First-principles data

adsorbate-free W(110), surface W atom (bonded to 10 W, and to Cl of the adsorbate; level with the adsorbate-free surface's top heavy atom; one of 2 alike) beside reacted SiHCl3 (split into Cl2HSi (on W) and Cl (on W)), adsorption density 0.88 nm⁻² | RPBE ΔSCF on r2SCAN+rVV10 geometries (remark: its lab check passed, but had no case like this; other products may be lower) | W 4f7/2 core-electron binding energy (CEBE) from EF on a scale anchored to one measured line 31.21 eV | W 4f7/2 binding energy shift relative to the substrate peak -0.18 eV